Computed values

When H₂ on the Mo/Si-terminated (110) surface of tetragonal MoSi₂ is calculated with optB88-vdW//rev-vdW-DF2 (remark: the same calculation in rev-vdW-DF2 missed its lab check), the ΔE_ads (negative for stable adsorption) is -0.55 eV.
When SiCl₂(CH₃)₂ on Ir(111) is calculated with r²SCAN+rVV10//rev-vdW-DF2 (remark: the same calculation in rev-vdW-DF2 missed its lab check), the ΔE_ads (negative for stable adsorption) is -0.76 eV and the E_f (vs. CH₄(g), SiH₄(g), HCl(g), H₂(g)) is -2.26 eV.